## Ag2O4RbV (space group I-42m, no. 121)
r²SCAN shifted to the HSE06 gap results
direct optical absorption onset E_onset at 1 μm⁻¹: 2.93 eV
computed blueshift of the absorption onset from the bandgap: 0.15 eV
direct optical absorption onset E_onset at 10 μm⁻¹: 3.76 eV
direct contribution to the absorption coefficient at 589 nm: 0.00 per μm
ideal solar cell efficiency for a 0.5 μm thick absorber with direct absorption only: 4.9 %

## K2PbUS4 (space group P2/m)
r²SCAN+rVV10 results
conduction-band effective mass: 5.30 m_0

## orthorhombic perovskite O3RhTb
r²SCAN results
ratio of bulk modulus to shear modulus: 2.68
v_l: 5.91 km/s
shear sound velocity: 2.95 km/s
mean sound velocity v_m: 3.31 km/s
T_D: 437 K
amorphous limit of the lattice thermal conductivity: 1.3 W m-1 K-1

## Co3(PO4)2·H2O (space group P2_1/c, no. 14)
r²SCAN+U results
conduction-band density-of-states effective mass: 13 m_0
effective density of states for electrons at T = 300 K: 1.1e+21 cm⁻³
ΔE to next CB (same spin): 0.10 eV
m_h: 27 m_0
hole DOS mass m_dh: 12 m_0
valence band effective density of states N_v at 300 K: 9.9e+20 cm⁻³

## Fe3Ge2Zr (space group P6_3/mmc, no. 194)
r²SCAN results
ρλ along the worst axis: 22.5 ×10⁻¹⁶ Ω m²

## CdO (space group I4/m)
r²SCAN results
conduction-band effective mass: 0.19 m_0
observed: CdO (Fm-3m): electron mass = 0.2 m_e (300 K)

## Br6F2Os (space group P2_1/c, no. 14)
r²SCAN+rVV10 results
computed energy band gap: 0.82 eV

## Ga4Ni3Ru (space group P4/mmm, no. 123), Mössbauer hyperfine parameters of 99Ru
r²SCAN results
Ru isomer shift δ (vs. Ru metal): -0.59 mm/s
quadrupole coupling eQV_zz at the Ru site: 0.27 mm/s
EFG tensor eigenvalue V_zz for Ru: 3.52 ×10²¹ V/m²
EFG asymmetry parameter η at the Ru site: 0.00

## Mg3MnO4 (space group Cmmm, no. 65)
r²SCAN+U results
computed smallest valence-to-conduction band separation at the same k-point: 3.06 eV

## CaZn(TeO3)2 (space group C2/c)
r²SCAN+rVV10 results
modulus of rigidity: 15.5 GPa
E: 39.8 GPa
ν: 0.29
D_calc: 4.50 g cm⁻³
bulk modulus B: 24.4 GPa
Ranganathan–Ostoja-Starzewski anisotropy index: 2.2

## PbInSe2Br (space group P21/m)
r²SCAN+rVV10 shifted to the HSE06 gap results
computed blueshift of the absorption onset from the bandgap: 0.70 eV
direct optical absorption onset E_onset at 10 μm⁻¹: 2.92 eV
direct contribution to the absorption coefficient at 589 nm: 0.00 per μm
ideal solar cell efficiency for a 0.5 μm thick absorber with direct absorption only: 9.4 %

## AuCaCd (space group Pnma, no. 62)
r²SCAN results
modulus of rigidity: 22.7 GPa
E: 60.5 GPa
ν: 0.33
D_calc: 8.22 g cm⁻³
bulk modulus B: 60.8 GPa
Ranganathan–Ostoja-Starzewski anisotropy index: 0.60

## indium antimonate (space group I4_1md, no. 109)
r²SCAN results
modulus of rigidity: 74.8 GPa
E: 198 GPa
ν: 0.32
D_calc: 6.78 g cm⁻³
bulk modulus B: 184 GPa
Ranganathan–Ostoja-Starzewski anisotropy index: 4.1
observed: InSbO4 (monoclinic): density = 6.89 g/cm³

## GaLuPd (space group Pnma, no. 62)
r²SCAN results
cell volume per atom: 18.6 Å³ per atom

## C2H6O6Sr (space group P2_12_12_1, no. 19)
HSE results
computed energy band gap: 7.09 eV

## CuLaS3Sn (space group Pnma, no. 62)
r²SCAN results
electron effective mass along [100]: 0.25 m_0
electron m* (∥ b): 0.25 m_0
electron effective mass along [001]: 31 m_0